DFT results

- amorphous InGaZnO4, O atom (neighbours Ga at 2.02 Å (which has 5 O), In at 2.08 Å (5 O), In at 2.10 Å (5 O), Zn at 2.40 Å (5 O); 2.55 Å from the defect) at an O vacancy holding one H (charge -1; as H on metal; the missing O was bonded to 1 In, 1 Ga and 1 Zn; nearest metals In at 1.6 Å, Ga at 1.7 Å, Zn at 2.5 Å, Zn at 2.7 Å and Ga at 3.7 Å): HSE06 on r²SCAN geometries (remark: such values missed their lab check; a learned potential made the glass; metals trap two of the electrons, and in HSE06 such forms are almost never as stable as charge +1) oxygen-17 quadrupolar coupling C_Q 4.21 MHz, ηQ 0.04
- a-InGaO (In:Ga = 1:1), O atom (bonded to 2 In and 1 Ga at 1.94 to 2.19 Å), quenched sample no. 1, free of defects: r²SCAN with semicore states (remark: such values missed their lab check; a learned potential made the glass) oxygen-17 quadrupolar coupling C_Q -4.15 MHz
- amorphous multicomponent oxide with In, Ga and Zn cations in a mole ratio of 1:1:2, O atom (bonded to 2 Ga and 1 Zn at 1.79 to 2.11 Å), quenched sample no. 6, free of defects: HSE06 on r²SCAN geometries (remark: such values missed their lab check; a learned potential made the glass) oxygen-17 quadrupolar coupling C_Q -6.46 MHz
- amorphous In-Ga-Zn oxide (In:Ga:Zn = 4:1:1), O atom (bonded to 1 In and 3 Zn at 1.97 to 2.14 Å), defect-free, quenched sample 1: r²SCAN (remark: such values missed their lab check; a learned potential made the glass) oxygen-17 quadrupolar coupling C_Q 1.89 MHz, ηQ 0.53
- amorphous multicomponent oxide with In, Ga and Zn cations in a mole ratio of 1:3:2, O atom (neighbours In at 2.11 Å (which has 5 O), Ga at 2.12 Å (5 O), Zn at 2.18 Å (5 O), In at 2.24 Å (3 O); 2.36 Å from the defect) at an O vacancy holding one H (charge -1; as H on metal; the missing O was bonded to 2 In, 1 Ga and 1 Zn; nearest metals In at 2.0 Å, In at 2.2 Å, Ga at 2.2 Å, Zn at 2.3 Å and Ga at 3.5 Å): LAK on r²SCAN geometries (remark: such values missed their lab check; a learned potential made the glass; metals trap two of the electrons, and in HSE06 such forms are almost never as stable as charge +1) oxygen-17 quadrupolar coupling C_Q -2.84 MHz, ηQ 0.58
- amorphous multicomponent oxide with In, Ga and Zn cations in a mole ratio of 3:1:2, O atom (bonded to 1 Ga and 2 Zn; 3.75 Å from the defect) at interstitial H (charge -1; as a hydroxyl; nearest metals Zn at 2.3 Å, In at 2.4 Å, In at 2.7 Å, In at 2.8 Å and In at 3.0 Å): LAK on r²SCAN geometries (remark: such values missed their lab check; a learned potential made the glass; metals trap two of the electrons, and in HSE06 such forms are almost never as stable as charge +1; includes a lasting rearrangement of the glass) oxygen-17 quadrupolar coupling C_Q -4.62 MHz
- amorphous In-Ga-Zn oxide (In:Ga:Zn = 2:2:1), O atom (bonded to 3 In at 2.06 to 2.14 Å), defect-free, quenched sample 1: LAK on r²SCAN geometries (remark: such values missed their lab check; a learned potential made the glass) oxygen-17 quadrupolar coupling C_Q 4.61 MHz
- amorphous multicomponent oxide with In, Ga and Zn cations in a mole ratio of 4:2:3, O atom (bonded to 3 In and 1 Zn at 1.96 to 2.22 Å), quenched sample no. 6, free of defects: r²SCAN with semicore states (remark: such values missed their lab check; a learned potential made the glass) oxygen-17 quadrupolar coupling C_Q 2.14 MHz
- a-GaZnO (Ga:Zn = 1:1), O atom (bonded to 1 Ga and 3 Zn; 2.77 Å from the defect) at interstitial H (charge -1; as H on metal; nearest metals Ga at 1.6 Å, Ga at 2.2 Å, Ga at 3.0 Å, Zn at 3.1 Å and Zn at 3.3 Å): HSE06 on r²SCAN geometries (remark: such values missed their lab check; a learned potential made the glass; usually not the lowest form at this charge) oxygen-17 quadrupolar coupling C_Q -1.12 MHz
- amorphous Ga2O3, O atom (bonded to 3 Ga; 3.66 Å from the defect) at an O vacancy holding one H (charge +1; as H on metal; the missing O was bonded to 3 Ga; nearest metals Ga at 1.8 Å, Ga at 1.9 Å, Ga at 2.4 Å, Ga at 3.3 Å and Ga at 3.6 Å): HSE06 on r²SCAN geometries (remark: such values missed their lab check; a learned potential made the glass) oxygen-17 quadrupolar coupling C_Q 4.05 MHz
- a-GaZnO (Ga:Zn = 1:2), O atom (bonded to 4 Zn; 3.30 Å from the defect) at an O vacancy holding one H (charge +1; as H on metal; the missing O was bonded to 2 Ga and 1 Zn; nearest metals Ga at 1.7 Å, Zn at 2.9 Å, Ga at 3.0 Å, Zn at 3.4 Å and Zn at 3.4 Å): r²SCAN (remark: such values missed their lab check; a learned potential made the glass) oxygen-17 quadrupolar coupling C_Q -1.94 MHz, ηQ 0.41
- amorphous multicomponent oxide with In, Ga and Zn cations in a mole ratio of 5:1:3, O atom (bonded to 2 In, 1 Ga and 1 Zn; 3.06 Å from the defect) at an O vacancy (charge +2; the missing O was bonded to 3 In and 1 Ga; nearest metals In at 2.3 Å, In at 2.3 Å, Ga at 2.5 Å, In at 2.6 Å and In at 3.4 Å): HSE06 on r²SCAN geometries (remark: such values missed their lab check; a learned potential made the glass) oxygen-17 quadrupolar coupling C_Q 2.45 MHz
- a-GaZnO (Ga:Zn = 1:5), O atom (bonded to 4 Zn at 1.89 to 2.06 Å), quenched sample no. 1, free of defects: HSE06 on r²SCAN geometries (remark: such values missed their lab check; a learned potential made the glass) oxygen-17 quadrupolar coupling C_Q 4.87 MHz
- amorphous multicomponent oxide with In, Ga and Zn cations in a mole ratio of 10:1:1, O atom (bonded to 4 In at 2.08 to 2.48 Å), quenched sample no. 3, free of defects: HSE06 on r²SCAN geometries (remark: such values missed their lab check; a learned potential made the glass) oxygen-17 quadrupolar coupling C_Q -3.25 MHz
- amorphous In-Ga-Zn oxide (In:Ga:Zn = 3:1:1), O atom (bonded to 2 In and 1 Ga; 3.68 Å from the defect) at interstitial H (charge -1; as a hydroxyl; nearest metals In at 2.5 Å, In at 2.6 Å, In at 2.7 Å, Zn at 2.8 Å and In at 2.8 Å): r²SCAN (remark: such values missed their lab check; a learned potential made the glass; metals trap two of the electrons, and in HSE06 such forms are almost never as stable as charge +1; includes a lasting rearrangement of the glass; the sign means little, as η is near 1) oxygen-17 quadrupolar coupling C_Q -3.36 MHz, ηQ 0.92
- a-InGaO (In:Ga = 3:1), O atom (bonded to 3 In and 1 Ga; 3.95 Å from the defect) at interstitial H (charge -1; as H on metal; nearest metals In at 1.8 Å, In at 1.9 Å, Ga at 2.8 Å, Ga at 3.2 Å and In at 3.5 Å): r²SCAN (remark: such values missed their lab check; a learned potential made the glass; usually not the lowest form at this charge) oxygen-17 quadrupolar coupling C_Q 2.51 MHz, ηQ 0.24